Simulation summary

| Compound | Space group | System | Theory | Remark | Result |
|---|---|---|---|---|---|
| Ni$_3$Ga$_2$Al(110) surface | P4/mmm, No. 123 | 4.0 Å slab | HSE12 | doubtful | D(E) averaged from about 0.2 eV below to about 0.2 eV above E$_F$ 0.348 states/eV per atom |
| Ba$_2$Zn$_2$Al | C2/m, No. 12 | - | optB88-vdW | - | D(E) averaged from about 0.2 eV below to about 0.2 eV above E$_F$ 0.815 states/eV per atom |
| Zr2PtGe | - | (010) film, about 8 Å thick (on the ordered crystal's own axes) | HISS | - | D(E) averaged from about 0.2 eV below to about 0.2 eV above E$_F$ 0.478 states/eV per atom |
| Zr$_3$ZnIn$_2$ | P4/mmm, No. 123 | - | HISS | - | D(E) averaged from about 0.2 eV below to about 0.2 eV above E$_F$ 0.496 states/eV per atom |
| La$_2$AuAl$_6$Ge$_4$(10$\bar{1}$1) surface | R$\bar{3}$m, No. 166 | 7.3 Å slab | GGA-PBEsol | doubtful | D(E) averaged from about 0.2 eV below to about 0.2 eV above E$_F$ 0.348 states/eV per atom |
| Mg$_2$TiAu$_3$(101) surface | P4/mmm, No. 123 | 9.1 Å slab | r²SCAN | - | D(E) averaged from about 0.2 eV below to about 0.2 eV above E$_F$ 0.510 states/eV per atom; maximum spin magnetic moment on a single atom 1.003 μ_B |
| TiAl$_{12}$(001) surface | Im$\bar{3}$, No. 204 | 3.8 Å slab | MS1 | - | D(E) averaged from about 0.2 eV below to about 0.2 eV above E$_F$ 0.584 states/eV per atom |
| Ru$_4$Co(0001) surface | R$\bar{3}$m, No. 166 | 10.6 Å slab | r²SCAN | - | D(E) averaged from about 0.2 eV below to about 0.2 eV above E$_F$ 1.236 states/eV per atom; degree of spin polarisation around E$_F$ 6.36 % |